First-principles data

Compound, Symmetry, System, Theory, Result
HfRe2, P63/mmc, -, LDA (VWN), N(E) within ~0.4 eV of EF 0.871 states/eV per atom
TaNbO5, Pmn21, -1.5% biaxial strain in the (010) plane, HSE06@PBE, calculated minimum direct band gap 4.889 eV